crystal; space group; case; theory; remark; principal ²⁹Si hyperfine value (smallest in size) [MHz]; principal ²⁹Si hyperfine value (middle in size) [MHz]; principal ²⁹Si hyperfine value (largest in size) [MHz]
diamond cubic silicon; Fd-3m; substitutional Ag (AgSi), charge -1, spin 1, about C3v symmetry, nucleus: Si with 4 Si at 2.35 to 2.36 Å, 3.85 Å from the atom with the most spin, mean of 6 alike; hybrid DFT (HSE06); "the ground state is unsure; the isotropic part lacks core polarization"; -3.55; -4.04; -9.04